loss of CO from gas-phase RhF(CO)3⁺ to form RhF(CO)2⁺
functional: ωB97M-V//ωB97X-D3(BJ)
remark: not checked against measurements
ΔE of dissociation at 0 K: 1.54 eV

clean adatom-covered Ge(111)-(2×2) surface, reaction SiH2Cl2(g) → SiH2Cl* + Cl* (dissociative adsorption; SiH2Cl goes to the Ge rest atom and Cl to the Ge adatom) at an adatom and the nearest rest atom (bare Ge and bare Ge), in-plane supercell area 1.66 nm²
functional: rev-vdW-DF2//r²SCAN+rVV10
remark: not checked against measurements
binding energy before reaction (negative if bound): -0.37 eV
reaction energy relative to the separated reactants: -0.77 eV

Mo2N (dimolybdenum nitride) (space group I41/amd), random substitution of molybdenum by aluminum, c = 6.2/100 per lattice site, or 9% relative to Mo sites only
functional: DFT-PBEsol
remark: the perfect host distorts too; even the perfect host changes shape in PBEsol, so it may not keep this structure
root mean square deviation (RMSD) of atomic positions from the lattice sites: 0.08 Å
largest principal strain against the perfect crystal at equal volume (in any cell, uncertain by up to 2 points): 2.2 %

isolated system of one neutral chromium atom and one neutral yttrium atom, ΔE = E_pair − ΣE_atom, lowest electronic state identified
functional: scalar-relativistic Hartree-Fock
remark: not checked against measurements
E_int at R = 0.25 Å: 9702.9 eV
E_int at R = 0.3 Å: 6440.1 eV
E_int at R = 0.35 Å: 4324.4 eV
E_int at R = 0.4 Å: 2977.5 eV
E_int at R = 0.45 Å: 2134.6 eV
E_int at R = 0.5 Å: 1573.6 eV

one H2 molecule on free-standing monolayer h-BN with a four-atom hole (one N and its three neighbours) whose 6 rim atoms each carry one H
functional: rev-vdW-DF2 on r²SCAN+rVV10 geometries
remark: r2SCAN+rVV10 missed its lab check on the few such cases measured
ΔE_ads in the physisorption well (negative when bound): -0.070 eV

hydroxylated monoclinic HfO2(-111), with 2.3 terminal OH and 2.3 bridging OH per nm², after replacing 1.5 OH per nm² by F, 1.31 nm² slab cell
functional: r²SCAN+rVV10
initial mean Bader charge of surface Hf later bonded to 1 added F: 2.72 e
q_Hf from Bader analysis, averaged over surface Hf with 1 bonded added F, after modification: 2.75 e
mean d(Hf–O) of intact back bonds, pre-modification, surface Hf receiving 1 added F: 2.174 Å
average length of the unbroken Hf–O back bonds after surface modification, for surface Hf atoms with 1 added F attached: 2.172 Å

amorphous indium zinc oxide with an atomic In:Zn ratio of 1:3, Zn atom (neighbours O at 1.89, 1.99, 2.00 and 2.02 Å; nearest metal Zn at 2.61 Å; 3.93 Å from the defect) at interstitial H (charge +1; as a hydroxyl; nearest metals Zn at 2.5 Å, In at 2.6 Å, Zn at 2.6 Å, Zn at 2.6 Å and Zn at 2.6 Å)
functional: HSE06 ΔSCF on r²SCAN geometries
remark: not checked against measurements; a learned potential made the glass; without the cell's charged background, about 0.2 eV higher per unit of positive charge
core-electron binding energy shift ΔCEBE of Zn 2p from the Zn mean in the defect-free film: 0.16 eV

NaAu2 (space group Fd-3m), r2SCAN structure
functional: HSE06 + Boltzmann transport with a constant mean free path
remark: not checked against measurements
transverse ordinary magnetoresistance Δρ/ρ0 (three-axis mean, B × mean free path = 100 T·nm): 1.2 %
transverse ordinary magnetoresistance Δρ/ρ0 (three-axis mean, B × mean free path = 1000 T·nm): 41 %
orbital Δρ∥/ρ0 averaged over three axes at Bℓ = 100 T·nm: 0.50 %
orbital Δρ∥/ρ0 averaged over three axes at Bℓ = 1000 T·nm: 26 %

β-gallium oxide, tellurium on the oxygen site, on O bonded to 3 Ga at 1.91 Å on average, magnetization 1 μB per cell at charge +1 and 0 μB per cell at charge 0
functional: DD-r²SCAN
remark: one charge is never the lowest (negative U); such values missed their lab check
emission linewidth at 0 K for electron capture by the +1 charge state: 0.48 eV

ZnInGaO4 (indium gallium zinc oxide) (space group R3m), beryllium on the gallium site
functional: DD-RSH-CAM
remark: the carriers may be the host's own; a charge may not be stable; this method missed its lab check
q_max (stable charge states): 1 e

alpha-Al2O3 (space group R-3c), P on Al's site, charge +1, spin 1/2, about C3 symmetry, nucleus: Al with 6 O at 1.84 to 1.96 Å, 3.17 Å from the atom with the most spin, mean of 3 alike
functional: PBEsol on HSE06 geometries
remark: this charge is never the stable one
²⁷Al CQ: 4.27 MHz
Voronoi spin population of the atom: 0.002 electrons

reaction NbCp(CO)4(g) + 2/3 Si3H8(g) → NbSi2(s) + 5/3 CH3CCH(g) + 4 CO(g) + 11/6 H2(g)
functional: r²SCAN+rVV10//rev-vdW-DF2
remark: this method missed its lab check, putting depositions too far uphill
reaction energy without zero-point or thermal corrections: 4.22 eV
Gibbs reaction energy at 200 °C, all gases at 1 bar each: 0.11 eV
Gibbs reaction energy at 300 °C, all gases at 1 bar each: -0.69 eV
Gibbs reaction energy at 400 °C, all gases at 1 bar each: -1.47 eV